Simulation summary

Compound, Symmetry, Method, Result
HgCs2I4, "P2_1/m, No. 11", DFT-HSE06, calculated smallest valence-to-conduction band separation at the same k-point 2.83 eV
HO–Si–O–Si–OH dimers, -, DFT-PBE, sum of the strain and steric energies -0.47 eV per dimer; ionization energy (IE) 4.80 eV